Simulation summary

compound  space group  functional  result
hexagonal HfRhGe (hafnium rhodium germanide)  P-62m, no. 189  r2SCAN  electron-phonon-coupling-weighted log-average phonon energy 10.7 meV; intrinsic London penetration depth calculated with r²SCAN 90 nm; coherence length ξ of the defect-free superconductor calculated with the r2SCAN functional 73 nm; superconducting gap variation over the Fermi surface (r2SCAN) 84 %; λ⟨ω²⟩ (r2SCAN) 139 meV²
cubic intermetallic RuPdBe2  Fm-3m, no. 225  PBEsol  electron-phonon-coupling-weighted log-average phonon energy 23.4 meV; London penetration depth λL in the clean limit 31 nm; ξ0 (clean limit) 4651 nm; twice the first moment of the Eliashberg function α²F(ω) 374 meV²
cubic intermetallic Ra2AuPb  Fm-3m, no. 225  PBEsol  electron-phonon-coupling-weighted log-average phonon energy 4.4 meV; London penetration depth λL in the clean limit 61 nm; ξ0 (clean limit) 965 nm; twice the first moment of the Eliashberg function α²F(ω) 17 meV²
cubic intermetallic Sr3Ca  Pm-3m, no. 221  PBEsol  electron-phonon-coupling-weighted log-average phonon energy 7.1 meV; twice the first moment of the Eliashberg function α²F(ω) 13 meV²